Calculated properties

crystal	system	method	remark	stable charge across the gap of ZnO [e]
interstitial H near the interface of amorphous Al2O3 on ZnO(11-20)	depth of 2.7 Å in amorphous Al2O3 from interface 1, 1 O neighbor(s) in charge state +1, 2 Al neighbor(s) in charge state -1	hybrid DFT (HSE06)	one site in one model; shallow levels aren't counted	1